| Crystal | Space group | Functional | Result |
|---|---|---|---|
| orthorhombic sodium copper oxide NaCu<sub>2</sub>O<sub>2</sub> | Pnma, orthorhombic | r2SCAN meta-GGA | spin-spiral stabilization energy relative to the most stable collinear configuration 0.4 meV per magnetic atom |
| orthorhombic lithium iron(III) oxide | Pmmn, orthorhombic | r²SCAN+U | spin-spiral stabilization energy relative to the most stable collinear configuration 0.0 meV per magnetic atom; spin rotation per unit length along the spiral propagation direction 0 ° per nm; deviation from collinearity of the nearest mutually rotated spins in the spin spiral 0.00 degrees |
| tetragonal intermetallic MnFeCo<sub>2</sub>Al<sub>3</sub> | I4mm, tetragonal | r2SCAN meta-GGA | spin-spiral stabilization energy relative to the most stable collinear configuration 0.0 meV per magnetic atom; spin rotation per unit length along the spiral propagation direction 0 ° per nm; deviation from collinearity of the nearest mutually rotated spins in the spin spiral 0.00 degrees |
| Cu5MgO8 | I-4m2 | r²SCAN+U | spin-spiral stabilization energy relative to the most stable collinear configuration 0.0 meV per magnetic atom; share of the cost of twisting the spins removed by exchange frustration 20 %; deviation from collinearity of the nearest mutually rotated spins in the spin spiral 0.00 degrees; spin rotation per unit length along the spiral propagation direction 0 ° per nm |
| MnCo2Al4 | R-3m | r2SCAN meta-GGA | spin-spiral stabilization energy relative to the most stable collinear configuration 0.0 meV per magnetic atom; spin rotation per unit length along the spiral propagation direction 0 ° per nm; deviation from collinearity of the nearest mutually rotated spins in the spin spiral 0.00 degrees |
| trigonal nickel indium telluride NiIn<sub>2</sub>Te<sub>4</sub> | P-3m1, trigonal | r2SCAN meta-GGA | spin-spiral stabilization energy relative to the most stable collinear configuration 1.7 meV per magnetic atom; spin rotation per unit length along the spiral propagation direction 565 ° per nm; real-space periodicity of the spiral magnetic order 6 angstrom; deviation from collinearity of the nearest mutually rotated spins in the spin spiral 60 degrees |
| rhombohedral Fe<sub>4</sub>Mo<sub>5</sub>Na<sub>9</sub>O<sub>28</sub>P | R3m, rhombohedral | r²SCAN+U | spin-spiral stabilization energy relative to the most stable collinear configuration 15.4 meV per magnetic atom; spin rotation per unit length along the spiral propagation direction 367 ° per nm; real-space periodicity of the spiral magnetic order 10 angstrom; deviation from collinearity of the nearest mutually rotated spins in the spin spiral 60 degrees |
| monoclinic gadolinium tantalum oxide GdTa<sub>3</sub>O<sub>9</sub> | P2<sub>1</sub>/m, monoclinic | r2SCAN meta-GGA | spin-spiral stabilization energy relative to the most stable collinear configuration 0.0 meV per magnetic atom; deviation from collinearity of the nearest mutually rotated spins in the spin spiral 0.00 degrees; spin rotation per unit length along the spiral propagation direction 0 ° per nm |
| orthorhombic cadmium iron vanadium oxide CdFe<sub>4</sub>V<sub>2</sub>O<sub>12</sub> | Cmce, orthorhombic | r²SCAN+U | spin-spiral stabilization energy relative to the most stable collinear configuration 15.5 meV per magnetic atom; real-space periodicity of the spiral magnetic order 11 angstrom; deviation from collinearity of the nearest mutually rotated spins in the spin spiral 69 degrees; spin rotation per unit length along the spiral propagation direction 337 ° per nm |
| monoclinic rubidium copper palladium sulfide Rb<sub>2</sub>CuPd<sub>2</sub>S<sub>4</sub> | Pm, monoclinic | r²SCAN+rVV10 | spin-spiral stabilization energy relative to the most stable collinear configuration 0.9 meV per magnetic atom; spin rotation per unit length along the spiral propagation direction 236 ° per nm; real-space periodicity of the spiral magnetic order 15 angstrom; deviation from collinearity of the nearest mutually rotated spins in the spin spiral 68 degrees |
| hexagonal lanthanum manganese cadmium phosphide La<sub>2</sub>MnCd<sub>2</sub>P<sub>4</sub> | P6<sub>3</sub>/mmc, hexagonal | r2SCAN meta-GGA | spin-spiral stabilization energy relative to the most stable collinear configuration 8.9 meV per magnetic atom; spin rotation per unit length along the spiral propagation direction 565 ° per nm; real-space periodicity of the spiral magnetic order 6 angstrom; deviation from collinearity of the nearest mutually rotated spins in the spin spiral 60 degrees |
| rhombohedral cobalt iron indium oxide CoFeInO<sub>4</sub> | R3m, rhombohedral | r²SCAN+U | spin-spiral stabilization energy relative to the most stable collinear configuration 6.1 meV per magnetic atom; spin rotation per unit length along the spiral propagation direction 369 ° per nm; real-space periodicity of the spiral magnetic order 10 angstrom; deviation from collinearity of the nearest mutually rotated spins in the spin spiral 62 degrees |
| antiperovskite Mn3RhN | Pm-3m | r2SCAN meta-GGA | spin-spiral stabilization energy relative to the most stable collinear configuration 0.0 meV per magnetic atom; share of the cost of twisting the spins removed by exchange frustration 40 %; deviation from collinearity of the nearest mutually rotated spins in the spin spiral 0.00 degrees; spin rotation per unit length along the spiral propagation direction 0 ° per nm |
| Zr3Mn3GaSn4 | P63/mmc | r2SCAN meta-GGA | spin-spiral stabilization energy relative to the most stable collinear configuration 0.0 meV per magnetic atom; spin rotation per unit length along the spiral propagation direction 0 ° per nm; deviation from collinearity of the nearest mutually rotated spins in the spin spiral 0.00 degrees |
| orthorhombic vanadium monoxide (VO) | Cmcm, orthorhombic | r²SCAN+U | spin-spiral stabilization energy relative to the most stable collinear configuration 0.0 meV per magnetic atom; spin rotation per unit length along the spiral propagation direction 0 ° per nm; deviation from collinearity of the nearest mutually rotated spins in the spin spiral 0.00 degrees; share of the cost of twisting the spins removed by exchange frustration 70 % |
| monoclinic samarium copper oxide Sm<sub>2</sub>Cu<sub>3</sub>O<sub>6</sub> | C2/m, monoclinic | r²SCAN+U | spin-spiral stabilization energy relative to the most stable collinear configuration 2.5 meV per magnetic atom; spin rotation per unit length along the spiral propagation direction 236 ° per nm; real-space periodicity of the spiral magnetic order 15 angstrom; deviation from collinearity of the nearest mutually rotated spins in the spin spiral 66 degrees |
| rhombohedral potassium copper fluoride K<sub>3</sub>Cu<sub>2</sub>F<sub>9</sub> | R-3c, rhombohedral | r2SCAN meta-GGA | spin-spiral stabilization energy relative to the most stable collinear configuration 0.0 meV per magnetic atom; spin rotation per unit length along the spiral propagation direction 0 ° per nm; deviation from collinearity of the nearest mutually rotated spins in the spin spiral 0.00 degrees; share of the cost of twisting the spins removed by exchange frustration 100 % |
| orthorhombic iron oxychloride (FeOCl) | Pca2<sub>1</sub>, orthorhombic | r²SCAN+U | spin-spiral stabilization energy relative to the most stable collinear configuration 7.9 meV per magnetic atom; spin rotation per unit length along the spiral propagation direction 152 ° per nm; real-space periodicity of the spiral magnetic order 24 angstrom; deviation from collinearity of the nearest mutually rotated spins in the spin spiral 85 degrees |
| rhombohedral iron gallium chromium oxide Fe<sub>2</sub>GaCrO<sub>6</sub> | R3, rhombohedral | r²SCAN+U | spin-spiral stabilization energy relative to the most stable collinear configuration 0.0 meV per magnetic atom; share of the cost of twisting the spins removed by exchange frustration 0.00 %; deviation from collinearity of the nearest mutually rotated spins in the spin spiral 0.00 degrees; spin rotation per unit length along the spiral propagation direction 0 ° per nm |
| rhombohedral aluminum vanadium oxide AlVO<sub>3</sub> | R-3, rhombohedral | r²SCAN+U | spin-spiral stabilization energy relative to the most stable collinear configuration 0.0 meV per magnetic atom; share of the cost of twisting the spins removed by exchange frustration 30 %; deviation from collinearity of the nearest mutually rotated spins in the spin spiral 0.00 degrees; spin rotation per unit length along the spiral propagation direction 0 ° per nm |
| trigonal manganese cobalt nickel silicide MnCoNi<sub>2</sub>Si<sub>2</sub> | P-3m1, trigonal | r2SCAN meta-GGA | spin-spiral stabilization energy relative to the most stable collinear configuration 0.0 meV per magnetic atom; spin rotation per unit length along the spiral propagation direction 0 ° per nm; deviation from collinearity of the nearest mutually rotated spins in the spin spiral 0.00 degrees |
| K4Fe3GaO8 | Cc | r²SCAN+U | spin-spiral stabilization energy relative to the most stable collinear configuration 5.4 meV per magnetic atom; spin rotation per unit length along the spiral propagation direction 190 ° per nm; real-space periodicity of the spiral magnetic order 19 angstrom; deviation from collinearity of the nearest mutually rotated spins in the spin spiral 79 degrees |
| rhombohedral CoFe<sub>2</sub>GaIn<sub>3</sub>O<sub>10</sub> | R3m, rhombohedral | r²SCAN+U | spin-spiral stabilization energy relative to the most stable collinear configuration 8.7 meV per magnetic atom; spin rotation per unit length along the spiral propagation direction 359 ° per nm; real-space periodicity of the spiral magnetic order 10 angstrom; deviation from collinearity of the nearest mutually rotated spins in the spin spiral 60 degrees |
| orthorhombic manganese gallium oxide MnGaO<sub>3</sub> | Pnma, orthorhombic | r2SCAN meta-GGA | spin-spiral stabilization energy relative to the most stable collinear configuration 0.0 meV per magnetic atom; spin rotation per unit length along the spiral propagation direction 0 ° per nm; deviation from collinearity of the nearest mutually rotated spins in the spin spiral 0.00 degrees; share of the cost of twisting the spins removed by exchange frustration 85 % |